DFT results

1. the aqueous cleavage of the Sc-O bond of Sc(OH)2(H2O)-OSi(OH)3 (a cluster model of a silicate of Sc) by water, 3 further explicit waters, in pure water, hydrolysis: B3LYP-D4/C-PCM (remark: this method missed its lab check; the metal has fewer neighbors than in many solids, so may react far more easily than its film; the metal may hold too few waters; ωB97M-V's barriers on metals are below measured ones; forms with a further bridge, which can be much lower, were left out) G(top) − G(bottom) at 25 °C for the two points that set the ωB97M-V barrier 42.6 kJ/mol
2. the aqueous cleavage of the Ga-N bond of GaCl2(H2O)-NH2 (a cluster model of GaN) by HCl, 3 further explicit waters, etchant at 1 mol/L, its parts already together, a path on which the metal first binds the new group: B3LYP-D4/C-PCM (remark: this method missed its lab check; the metal has fewer neighbors than in many solids, so may react far more easily than its film; the metal may hold too few waters; ωB97M-V's barriers on metals are below measured ones) G(top) − G(bottom) at 25 °C for the two points that set the ωB97M-V barrier 49.1 kJ/mol
3. aqueous cleavage of the Si-H bond of Si-H at a corner of a ten-atom cage cut from silicon and capped with H, as on a (111) face (a cluster model of silicon) by water (helped by H3PO4), 3 additional explicit water molecules, 1 M etchant, associative mechanism: B3LYP-D4/C-PCM (remark: this method missed its lab check) G(top) − G(bottom) at 25 °C for the two points that set the ωB97M-V barrier 167.1 kJ/mol
4. reaction Sn(OH)3-OSn(OH)2CH3 + H3PO4 (aqueous Sn–O cleavage, tin-oxo resist cluster model), 3 added explicit waters, c(etchant) = 1 mol/L, via initial addition of the new group to the metal: B3LYP-D4/C-PCM (remark: this method missed its lab check; rough, as its top isn't a saddle; the metal has fewer neighbors than in many solids, so may react far more easily than its film; the metal may hold too few waters; ωB97M-V's barriers on metals are below measured ones; forms with a further bridge, which can be much lower, were left out) G(top) − G(bottom) at 25 °C for the two points that set the ωB97M-V barrier 39.4 kJ/mol
5. aqueous cleavage of the Si-N bond of the silicon-rich nitride cluster model Si(SiH3)3-NHSiH3 by HF, 3 additional explicit water molecules, 1 M etchant, associative mechanism: B3LYP-D4/C-PCM (remark: this method missed its lab check; ωB97M-V's Si-N barriers are far below those from measured etch rates) G(top) − G(bottom) at 25 °C for the two points that set the ωB97M-V barrier 65.1 kJ/mol
6. Si-N bond breaking by HF(aq) in SiCN modeled as a Si(OH)3-N(CH3)SiH3 cluster, 3 additional explicit water molecules, 1 M etchant, associative mechanism: B3LYP-D4/C-PCM (remark: this method missed its lab check; ωB97M-V's Si-N barriers are far below those from measured etch rates) G(top) − G(bottom) at 25 °C for the two points that set the ωB97M-V barrier 39.0 kJ/mol
7. cleavage of the Si–Ge bond by aqueous F⁻ in the Si(GeH3)(OH)2-GeH3 cluster model of SiGe, 2 additional explicit water molecules, 1 M etchant, associative mechanism: B3LYP-D4/C-PCM (remark: this method missed its lab check; ωB97M-V's barriers for Ge and SiGe are far above those from measured etch rates) G(top) − G(bottom) at 25 °C for the two points that set the ωB97M-V barrier 37.2 kJ/mol
8. aqueous-phase reaction of HF plus HCl with the low-k SiCOH model cluster Si(CH3)2(OH)–OSi(OH)3 that breaks the Si–O bond, 1 M pre-complexed etchant, +3 explicit H2O, associative route: B3LYP-D4/C-PCM (remark: this method missed its lab check) G(top) − G(bottom) at 25 °C for the two points that set the ωB97M-V barrier 61.4 kJ/mol
9. aqueous-phase Si–H bond scission by H2O with NH3 assistance in the Si model cluster Si(SiH3)F2-H, 3 additional explicit water molecules, 1 M etchant, associative mechanism: B3LYP-D4/C-PCM (remark: this method missed its lab check) G(top) − G(bottom) at 25 °C for the two points that set the ωB97M-V barrier 60.0 kJ/mol
10. the aqueous cleavage of the Sc-O bond of Sc(OH)2(H2O)-OSc(OH)2(H2O) (a cluster model of Sc2O3) by acid hydrolysis with H3O⁺, 3 further explicit waters, etchant at 1 mol/L, hydrolysis: B3LYP-D4/C-PCM (remark: this method missed its lab check; the metal has fewer neighbors than in many solids, so may react far more easily than its film; the metal may hold too few waters; ωB97M-V's barriers on metals are below measured ones; forms with a further bridge, which can be much lower, were left out) G(top) − G(bottom) at 25 °C for the two points that set the ωB97M-V barrier 43.2 kJ/mol
11. Si–O bond-breaking reaction in H3PO4-assisted aqueous hydrolysis of a low-k organosilicate, modeled by the Si(CH3)2(OH)-OH cluster, with 3 extra water molecules treated explicitly, 1 mol L⁻¹ etchant, direct pathway involving no adduct: B3LYP-D4/C-PCM (remark: this method missed its lab check) G(top) − G(bottom) at 25 °C for the two points that set the ωB97M-V barrier 85.7 kJ/mol
12. the aqueous oxidation of the Si-H bond of Si-H at a corner of a ten-atom cage cut from silicon and capped with H, as on a (111) face (a cluster model of silicon) by peracetic acid with HF, 3 further explicit waters, etchant at 1 mol/L, its parts already together, one-step oxidation: B3LYP-D4/C-PCM (remark: this method missed its lab check) G(top) − G(bottom) at 25 °C for the two points that set the ωB97M-V barrier 119.3 kJ/mol